We ran DFT-PBE on a sheet of lead(II) oxide (at the lattice parameters of SnO) and found that its Γ-point frequency of the computational cell's topmost phonon branch is 499.4 cm^-1.
We ran DFT-PBE on Sr2HfSnO6 [P4/mcc, No. 124] and found that its Γ-point frequency of the computational cell's topmost phonon branch is 777.8 cm^-1 and its energy relative to the I4/m ordering is 5.183 meV atom⁻¹.